{"formula": "Ge11Sc16Se", "sg": "P-4", "xc": "DFT-r2SCAN", "bulk modulus [GPa]": 86}
{"formula": "Ca3Lu8O16Sr", "sg": "P-4m2", "xc": "DFT-r2SCAN", "bulk modulus [GPa]": 129}
{"formula": "CsCuS4Sc2", "sg": "P2/m", "xc": "r²SCAN+rVV10", "bulk modulus [GPa]": 64}
{"formula": "NiMn3O8·4H2O", "sg": "P-1", "xc": "r²SCAN+rVV10", "bulk modulus [GPa]": 41}
{"formula": "Ag5BiCs12CuSe4Ta5Te20", "sg": "F222", "xc": "r²SCAN+rVV10", "bulk modulus [GPa]": 16}
{"formula": "CsHf2N3", "sg": "I4/mmm", "xc": "DFT-r2SCAN", "bulk modulus [GPa]": 156}
{"formula": "Cs2Cu4P5Rh2", "sg": "I4/mmm", "xc": "DFT-PBEsol", "bulk modulus [GPa]": 58}
{"formula": "Be2InLiTe4", "sg": "I-4", "xc": "r²SCAN+rVV10", "bulk modulus [GPa]": 45}
{"formula": "Bi2ScO4I", "sg": "P4/mmm", "xc": "r²SCAN+rVV10", "bulk modulus [GPa]": 83}
{"formula": "MoO7Te2", "sg": "P-1", "xc": "r²SCAN+rVV10", "bulk modulus [GPa]": 46}
{"formula": "Se3SiTb", "sg": "R-3", "xc": "DFT-r2SCAN", "bulk modulus [GPa]": 20}
{"formula": "Al4Au2Ni3", "sg": "I4/mmm", "xc": "DFT-r2SCAN", "bulk modulus [GPa]": 161}
{"formula": "Ga3Ge2O14SbSr3", "sg": "P321", "xc": "DFT-r2SCAN", "bulk modulus [GPa]": 107}
{"formula": "GePd8Te", "sg": "P-4", "xc": "r²SCAN+rVV10", "bulk modulus [GPa]": 160}
{"formula": "Mo2N11NaSc2Ti6", "sg": "R-3m", "xc": "DFT-r2SCAN", "bulk modulus [GPa]": 245}
{"formula": "CsPt8Si8", "sg": "I41/a", "xc": "DFT-r2SCAN", "bulk modulus [GPa]": 131}